| compound | symmetry | case | theory | remark | result |
|---|---|---|---|---|---|
| short-circuited Cu(001)/PbTiO$_3$(001)/Cu(001) capacitor with a tetragonal P4mm film | - | N = 17 cation planes, TiO$_2$-terminated, fcc Cu with the film's in-plane lattice constant, sharp-interface single-domain model, plane 1 at the interface the polarization vector points away from | r²SCAN+rVV10 | not checked against measurements; the electrode is strained by up to 8.7% | cation–anion polar displacement along the film normal in cation plane 13 0.23 Å; cation–anion polar displacement along the film normal in cation plane 14 0.28 Å; cation–anion polar displacement along the film normal in cation plane 15 0.17 Å; cation–anion polar displacement along the film normal in cation plane 16 0.23 Å; cation–anion polar displacement along the film normal in cation plane 17 0.04 Å |
| a single Fe adatom on bare TiC(100) | - | unreacted with the surface | r²SCAN+rVV10 | this method missed its lab check | atomic binding energy to the surface, referenced to the atom in vacuum (positive if bound) 3.05 eV |
| H-terminated Si(100)-(2×1) (one H per dimer atom) | - | band of the wag of BH2 bonded to B (mixed with the wag of H bonded to two B; torsion of BH2 bonded to B; one mode per cell) at the reacting site after the step Si-H* + B2H6 → Si-B2H5* + H2, 1.2 nm² surface cell | PBEsol | the product may have lower forms | harmonic frequency ω 867 cm-1 |
| a single P adatom on Ag(100) | - | - | transition-state theory on RPBE with r²SCAN+rVV10's prefactor | the same calculation in r2SCAN+rVV10 missed its lab check on barriers | hopping rate per path in the easiest direction at 25 °C 0.00022 s⁻¹; hopping rate per path in the easiest direction at 100 °C 0.43 s⁻¹; hopping rate per path in the easiest direction at 250 °C 2400 s⁻¹; hopping rate per path in the easiest direction at 400 °C 280000 s⁻¹ |
| Ruddlesden-Popper form of Ca$_5$Hf$_4$O$_{13}$ | - | unstressed polar Cmc2₁ phase, ideal Ruddlesden-Popper axes with a ≤ b | r²SCAN+rVV10 | not checked against measurements | mean metal–anion–metal bridging angle between octahedra 146.5 degrees; maximum deviation from 90° of the angles between lattice vectors 1.7 degrees |
| β-Ga$_2$O$_3$ | C2/m | cobalt incorporated on the gallium sublattice (CoGa), 0 charge state, on the gallium site with 6 oxygen neighbors between 1.94 and 2.07 Å | r2SCAN | such values missed their lab check; the ground state's spin is unsure | initial-state ΔBE(O 1s) w.r.t. perfect crystal (one atom at r = 1.9 Å from defect center, 3rd highest value of 3 site types at this r) 0.02 eV; ΔE$_B$(O 1s) relative to the perfect crystal (initial state, mean of 2 atoms 1.9 Å from the defect centre, 2nd highest value among 3 kinds of site there) 0.13 eV; oxygen 1s initial-state core-level shift (CLS) in binding energy with respect to the pristine crystal, for the one atom with the highest value among 3 inequivalent types 1.9 Å from the center of the defect 0.25 eV; initial-state chemical shift of the O 1s binding energy with respect to the defect-free host, averaged over 2 atoms located 2.0 Å from the center of the defect 0.24 eV; initial-state O 1s BE shift vs. pristine bulk (one atom, 3.5 Å from defect center) -0.06 eV |
| the reactant complex of the gas-phase abstraction Cu(P(CH3)3)(acac) + CH3 → Cu(CH3C(O)CHC(CH2)O)(P(CH3)3) + CH4 | - | doublet; acac: acetylacetonate | ωB97X-D3(BJ) | - | S$_{rel}$ (298 K, 1 bar, separated reactants as zero) -146.6 J/(mol K); d(Cu–C) of the additional bond between the reactants 1.99 Å; order of the additional copper-carbon bond between the two reacting species from Mayer analysis 0.89; q$_{Hirshfeld}$ (first reactant fragment) 0.28 e; net spin population on the first reactant fragment 0.74 |
| Mg3CdTe4 | P-43m | F on Te's site, an ordered alloy | DD-RSH-CAM | - | F–Mg nearest-neighbour bond length for charge +1 1.90 Å; F displacement from the ideal lattice site, charge state +1 1.11 Å; F–Mg nearest-neighbour bond length for charge -1 1.89 Å; F displacement from the ideal lattice site, charge state -1 1.52 Å |
| amorphous multicomponent oxide with In, Ga and Zn cations in a mole ratio of 2:3:1 | - | O atom (bonded to 1 In and 2 Ga; 3.80 Å from the defect) at interstitial H (charge -1; as H on metal; nearest metals In at 1.9 Å, In at 2.0 Å, Ga at 2.7 Å, In at 3.1 Å and Zn at 3.2 Å) | LAK on r²SCAN geometries | such values missed their lab check; a learned potential made the glass; usually not the lowest form at this charge; includes a lasting rearrangement of the glass | NQCC C_Q for ¹⁷O 4.72 MHz |
| RhCl(PF3)2 adsorbed on Rh(111) precovered with 10.2 O per nm² | - | 1.57 nm² cell | RPBE//rev-vdW-DF2 | the same calculation in rev-vdW-DF2 missed its lab check on clean surfaces; it may split as it lands | change in adsorption energy relative to the clean surface (positive = weaker binding) 1.36 eV |
| reactant complex of the gas-phase addition W((CH3)3CN)2(N(CH3)2)2 + CH3OH → W((CH3)3CNH)((CH3)3CN)(N(CH3)2)2(CH3O) | - | S = 0 | ωB97X-D3(BJ) | - | S$_{rel}$ (298 K, 1 bar, separated reactants as zero) -159.3 J/(mol K); q$_{Hirshfeld}$ (first reactant fragment) 0.05 e |
| BP (space group F-43m) doped with Sn to 2.7×10²¹ cm⁻³ (6.25% substitution of B) | - | neutral dopants in a periodic supercell, undoped r2SCAN lattice parameters, without SOC | HSE06 on r²SCAN geometries | this method missed its lab check; the Fermi level is uncertain | Fermi level position with respect to the valence band edge (E$_F$ − E$_v$) 2.097 eV |
| zinc-blende SiC | - | platinum incorporated on the silicon sublattice (PtSi), lowest-energy configuration for each charge state | HSE06 | not checked against measurements | lowest principal value of the force dipole tensor at defect charge q = +1, Fermi level at the top of the valence band (positive when it dilates the crystal) 6.3 eV; intermediate principal component of the defect elastic dipole in charge state +1, Fermi energy at the valence-band maximum, positive for a defect that expands the host 6.3 eV; largest principal elastic dipole component, q = +1, Fermi level referenced to and set at the VBM (positive sign for lattice dilation) 12.7 eV |
| amorphous multicomponent oxide with In, Ga and Zn cations in a mole ratio of 1:4:1 | - | O atom (bonded to 2 Ga and 1 Zn; 2.85 Å from the defect) at interstitial H (charge +1; as a hydroxyl; nearest metals Ga at 2.4 Å, Ga at 2.4 Å, Ga at 2.8 Å, Zn at 2.9 Å and Ga at 3.0 Å) | LAK on r²SCAN geometries | such values missed their lab check; a learned potential made the glass | NQCC C_Q for ¹⁷O 4.51 MHz |
| layered hexagonal (held flat) GaN with Ca on 16.7% of the cation sites and Nb on 8.33% of the cation sites | - | stress-free, one quasi-random Ga36Ca8Nb4N48 cell | LDA | not checked against measurements | cell parameter a 3.434 Å; cell length c 4.579 Å |
| amorphous multicomponent oxide with In, Ga and Zn cations in a mole ratio of 1:1:2 | - | Zn atom (with a share of the trapped electrons; neighbours O at 1.90, 2.02 and 2.09 Å; nearest metal Ga at 2.46 Å; 1.81 Å from the defect) at an O vacancy with one H 2.1 Å away (charge -1; as H on metal; the missing O was bonded to 1 Ga and 3 Zn; the metals nearest to the vacant site are Ga at 1.5 Å, Zn at 1.7 Å, Zn at 1.8 Å, Zn at 2.0 Å and Zn at 3.3 Å) | r2SCAN | not checked against measurements; a learned potential made the glass; it may ionize in a larger cell; metals trap two of the electrons, and in HSE06 such forms are almost never as stable as charge +1; without the cell's charged background, about 0.2 eV higher per unit of positive charge; with the core hole its sign may differ | initial-state Zn 1s core-level binding energy shift relative to the Zn average in the defect-free film 0.57 eV; Zn 1s binding energy shift without final-state effects, relative to the same atom in the absence of the defect 0.47 eV |
| fourth intermediate in the aqueous cleavage of the Si-N bond of SiF3-NHSi(NH2)3 (a cluster model of silicon nitride) by F⁻ | - | 3 further explicit waters, etchant at 1 mol/L, associative path; at this point: adduct | ωB97M-V/SMD//B3LYP-D4 | - | Si-N WBO (bond to leaving group) 0.40; IAO-derived charge of the silicon center 1.96 e; IAO partial charge of the leaving nitrogen atom -0.94 e; Si-O WBO (newly formed bond) 0.57 |
| a shorted capacitor of polar (Pca21) Hf0.5Zr0.5O2 (111) between Ir(111) electrodes | - | 6 cation planes thick, ordered alloy, fcc Ir strained to fit the film, abrupt single-domain model, polarization counted from cubic fluorite, with 1/2 F added for each outermost cation at its top interface | r²SCAN+rVV10 | not checked against measurements; such voltages were far off in lab checks, mostly with the wrong sign | V$_{built}$-in (top-electrode minus bottom-electrode electron barrier, zero electric displacement) 0.13 V |
| cleavage of SiH$_3$CH$_3$* into SiH$_2$CH$_3$* + H* on a CoSi$_2$(111) slab terminated by Si and pre-covered by 1.8 PF$_3$ per nm² | - | supercell area of 1.12 nm² | optB88-vdW//rev-vdW-DF2 | the same calculation in rev-vdW-DF2 missed its lab check on clean surfaces' barriers; any barrier to entering the layer is left out | energy of the activated complex relative to the reactant in the gas phase 0.15 eV |
| OH-terminated amorphous InGaZnO$_4$ (6.9 OH nm⁻²) | - | band of the antisymmetric W-F stretch of F bonded to W (one mode per cell) at the reacting site before the step O-H* + O-WF5* → (O)2WF4* + HF (earlier: WF6 binds at O-H and loses F as HF), 1.2 nm² surface cell | PBEsol | not checked against measurements; one small patch, and a learned potential made the glass | surface-normal component of the infrared intensity per cell 5.3 km/mol |
| interstitial H in a non-crystalline In-Ga-Zn mixed oxide (In:Ga:Zn = 10:1:1 by moles of metal) | - | simulation cell of 177 atoms, sample ID 1, Fermi level at the conduction band bottom, energies vs. ½H$_2$ | r2SCAN | a learned potential made the glass; the activation energy is too high, to judge by measurements | E$_{form}$,min + E$_{mig}$ (long-range), charge +1 -0.35 eV |
| CH$_3$CH$_2$I* → C$_2$H$_5$* + I* on Ru(0001) precovered with 11.8 F/nm² | - | supercell area of 1.02 nm² | rev-vdW-DF2 | this method missed its lab check on clean surfaces' barriers; the barrier may be far too high, as the path may not begin at the reactant's lowest pose; only an estimate, as no saddle converged | energy barrier for the surface reaction from the adsorbed initial state 1.97 eV; energy of the activated complex relative to the reactant in the gas phase 0.60 eV; transition-state destabilisation relative to the clean surface, both energies referenced to the gas (positive = less stable) 1.92 eV |
| interstitial H in amorphous SnO2 | - | - | HSE06 (relaxed in HSE06) | a learned potential made the glass; not checked against measurements; the RPA puts such levels lower in energy; some of its traps are shallow in r2SCAN, and may ionise in a larger cell | σ over samples of E(+1/-1), each charge state at its most stable site 0.14 eV |
| IrO$_2$ | P4$_2$/mnm | vacancy-mediated migration of potassium, occupying the Ir lattice site, associated with a missing Ir atom | PBEsol on r²SCAN geometries | not checked against measurements; a structure wasn't relaxed in its final electronic state; the host rearranges differently round the pair and the lone vacancy | solute–vacancy binding energy (positive = attractive) 0.72 eV |
| Mo | Im-3m | isolated 1.18 nm thick (111) slab, 13 atomic layers thick, top surface covered by an ordered chlorine overlayer at 5.8 atoms nm⁻², T = 300 K, current ∥ [10-1] | RPBE on rescaled r²SCAN geometries | not checked against measurements | width-normalized ballistic conductance at ΔE$_F$ = -0.2 eV 6.32 G₀/nm; width-normalized ballistic conductance at ΔE$_F$ = -0.1 eV 6.69 G₀/nm; width-normalized ballistic conductance at ΔE$_F$ = +0.1 eV 6.10 G₀/nm; width-normalized ballistic conductance at ΔE$_F$ = +0.2 eV 4.18 G₀/nm |
| bare NiSi(010), in the setting Pnma, whose b is the shortest axis | - | I atom (bonded to Si of the surface) of reacted HfI4 (split into HfI2 (on Ni and Si), I (on Ni) and I (on Si)), coverage 0.89 per nm² | RPBE ΔSCF on r²SCAN+rVV10 geometries | its lab check passed, but had no case like this; the thin slab distorts; the surface is metastable, as it has a lower form; other products may be lower | I 3d5/2 BE (vs. E$_F$, one-point calibration to experiment) 619.28 eV |
| C-decorated Σ3 (112)[1-10] coherent twin boundary of bcc W | - | interstitial impurity, 8.13 impurity atoms per nm² | PBEsol + SOC + Landauer transport | the same calculation in r2SCAN missed its lab check on pure metals' clean boundaries; may not be converged | Δγ$_{GB}$ (specific resistance change from the clean GB) 0.51 fΩ m²; specific resistance 1.70 fΩ m²; mean probability of electron backscattering at the interface 57.0 %; Landauer G/A 0.3357 ×10¹⁵ S/m² |
| an extra Mn atom in amorphous Al2O3 | - | mean over cells' lowest sites | r2SCAN | not checked against measurements; a learned potential made the glass; an electronic state is unsure | (2+/0) thermodynamic transition level above the valence band edge 3.54 eV |
| amorphous oxide of Ga and Zn in the atomic ratio 1:5 | - | Zn atom (bonded to 4 O; 3.34 Å from the defect) at an O vacancy holding two H (charge 0; as two H on metals; the missing O was bonded to 1 Ga and 3 Zn; nearest metals Ga at 1.8 Å, Zn at 2.0 Å, Zn at 2.7 Å, Zn at 2.8 Å and Zn at 3.1 Å) | r2SCAN | such values missed their lab check; a learned potential made the glass | ⁶⁷Zn quadrupole coupling constant (C_Q) 14.1 MHz; η$_Q$ 0.54 |
| GaAs(110) surface without adsorbates | - | reaction Ga(CH3)3(g) → Ga(CH3)2* + CH3* (dissociative adsorption; Ga(CH3)2 goes to the As atom and CH3 to the In atom) at two bonded surface atoms (bare In and bare As), 1.35 nm² supercell | ωB97M-V//r²SCAN+rVV10 | not checked against measurements | reaction energy relative to the separated reactants -1.26 eV |
| anatase TiO2 | I41/amd | Co on Ti's site, charge 0, spin 1/2, about C2v symmetry, nucleus: O with 1 Co at 1.77 Å and 2 Ti at 2.00 Å, 1.77 Å from the atom with the most spin | HSE06 | a lower, rearranged state exists | p-projected spin magnetization within the atom's PAW sphere 0.108 electrons |
| ferroelectric orthorhombic HfO$_2$ | - | yttrium-silicon pair (YHf–SiHf), charge 0, spin 1/2, about C1 symmetry, nucleus: O with 3 Hf at 2.08 to 2.22 Å and 1 O at 2.19 Å, 2.19 Å from the atom with the most spin | r²SCAN on HSE06 geometries | a lower, rearranged state exists; the electron may be partly the host's own; in a test radical the isotropic part was over 25% off the all-electron value | isotropic ¹⁷O hyperfine constant A$_{iso}$ -78.5 MHz; anisotropic part b of the ¹⁷O hyperfine interaction (A∥ = a$_{iso}$ + 2b) -57.1 MHz |